Simulation summary

clean GaN(10-10), neutral Al atom on Ga's site, 1.32 nm² cell by r2SCAN+rVV10 → mean bond distance from Al in the top atomic layer to neighbouring host atoms 1.81 Å, avg. Al-host bond length (Al in atomic layer 2) 1.88 Å, average bond length between Al in the third atomic layer and its host neighbors 1.90 Å, mean length of the Al atom's bonds to the host (in the fourth atomic layer) 1.89 Å, mean Al-host bond distance (Al in the 6th atomic layer) 1.89 Å